Computed values

HISS predicts that manganese disilicide in P6_422 (remark: doubtful) has a bulk modulus B0 of 76 GPa. optB88-vdW predicts that TiVGe in P4/nmm (+2.4% [001]/[110] shear strain) has a DOS near EF (about ±0.2 eV) of 0.571 states/eV per atom. revTPSS predicts that Ta4CN in C2/m has a DOS near EF (about ±0.2 eV) of 0.377 states/eV per atom. r2SCAN meta-GGA gives InAl3P2Sb2 in R3m ((0001) biaxial strain, ε = +1.5%) an energy relative to the unstrained structure of 4.989 meV/atom and a half-trace of the in-plane stress tensor (compression negative) of 1.994 GPa.